Computed values

Within r²SCAN, a dilute As solute in Cr2B [I4/mcm] (remark: it replaces Cr; with a chemical potential of 0.0 eV for the replaced atom) is found to have a solution energy E_sol (elemental solute reference) of 1.92 eV.